Within DFT (PBEsol), In₂TlH₃F₆ (#12) (remark: doubtful: the cell and its end members may not have kept one structure) is found to have an energy relative to the composition-weighted average of TlHF₂ and InHF₂ in their R3̄m forms of -0.246 meV atom⁻¹.